Computed values

1. Rb2Sr2WO6 (C2/m): r2SCAN meta-GGA distance to the next valence band 0.10 eV
2. Br7Cd2Cs2K (I4/mmm): r2SCAN+rVV10 distance to the next valence band 0.00 eV
3. AcCa2N4Nb (Pmn2_1): r2SCAN meta-GGA distance to the next valence band 0.08 eV
4. LaO6SbTi (P312): r2SCAN meta-GGA distance to the next valence band 0.00 eV
5. ordered Hf0.5Ti0.5O2 (P2/c): r2SCAN meta-GGA distance to the next valence band 0.00 eV
6. B3LaO6 (P2_1/c): r2SCAN meta-GGA distance to the next valence band 0.00 eV
7. C11H9ClN4O4 (P-1): r2SCAN+rVV10 distance to the next valence band 0.01 eV
8. F6GeZn (P-31c): r2SCAN meta-GGA distance to the next valence band 0.00 eV
9. Br6CsIn3K2 (C2/m): r2SCAN+rVV10 distance to the next valence band 0.20 eV
10. AgAuS2 (P21/c): r2SCAN meta-GGA distance to the next valence band 0.37 eV
11. BaBiCa2Na3Sb2 (Amm2): r2SCAN+rVV10 distance to the next valence band 0.05 eV
12. GaIn5S6 (P2_1/m): r2SCAN meta-GGA distance to the next valence band 0.25 eV
13. Ba2Ca2Sb2Se (I4/mmm): r2SCAN+rVV10 distance to the next valence band 0.00 eV
14. Ag4S8ScY3 (R-3m): r2SCAN+rVV10 distance to the next valence band 0.00 eV
15. PaSr2Te6Tl3 (C2/m): r2SCAN+rVV10 distance to the next valence band 0.65 eV
16. K3PmSe6Tb2 (C2/m): r2SCAN+rVV10 distance to the next valence band 0.00 eV
17. CuS7SnTb3 (P6_3): r2SCAN meta-GGA distance to the next valence band 0.00 eV
18. Ca2Cl2O8S2 (C2/m): r2SCAN meta-GGA distance to the next valence band 0.11 eV
19. Ag2HgSe2SiTe2 (C2): r2SCAN+rVV10 distance to the next valence band 0.06 eV
20. CeK2S3 (C2/m): r2SCAN+rVV10 distance to the next valence band 0.00 eV
21. Dy6O12Te (R-3): r2SCAN meta-GGA distance to the next valence band 0.00 eV
22. MoNa2Nb2S6 (R32): r2SCAN meta-GGA distance to the next valence band 0.12 eV
23. Cs2O12SrV4 (P4/mmm): r2SCAN meta-GGA distance to the next valence band 0.13 eV
24. K3O8TaTi2 (P-3m1): r2SCAN meta-GGA distance to the next valence band 0.08 eV